DFT results

Crystal & Symmetry & Case & Functional & Result \\
\hline
Ta2NbIr & Fm-3m & neutral Ta vacancy, 32-atom cell & rev-vdW-DF2 & density of states within about 0.4 eV of the Fermi level 0.670 states/eV per atom \\
Al$_{2}$Si$_{2}$Sr & P$\bar{3}$m1 & (10$\bar{1}$1) surface plane, 6.5 Å film & PBEsol & electron affinity 4.08 eV \\
SSeTa & P2$_{1}$/m & - & PBE+D3(BJ) & volume 20.4 Å³/atom \\
Al$_{2}$AsGa$_{2}$In$_{2}$Sb$_{5}$ & P3m1 & far pair & MACE-MPA-0+D3(BJ) (machine-learned potential) & interaction energy of the pair (negative for attraction) -0.227 eV \\